{"formula": "a free-standing (001) film of 6 cation layers cut from monoclinic (P21/c) ZrO2", "case": "2×1 cell, bare, doped with 2 Ga for Zr and 1 O vacancy per 54 Å² cell, dopants in the outermost cation layer", "xc": "one-shot HSE06 on r2SCAN+rVV10 orbitals and geometries", "remark": "not checked against measurements", "E_sol per Ga (β-Ga₂O₃ → monoclinic ZrO₂) [eV per Ga]": 0.013}
{"formula": "isolated slab with 6 metal-atom layers built from bulk P21/c Hf₀.₅Zr₀.₅O₂ in the (1̄11) orientation", "case": "alternating Hf and Zr layers, bare, 2 Ga and 1 V_O per 44 Å² cell with Ga substituted for Hf, dopants in the outermost cation layer", "xc": "r2SCAN on r2SCAN+rVV10 geometries", "remark": "not checked against measurements", "E_sol per Ga (β-Ga₂O₃ → monoclinic HfO₂) [eV per Ga]": 0.481, "doping-induced change in the vacuum level difference (dopant-side surface minus opposite surface) [eV]": 0.17}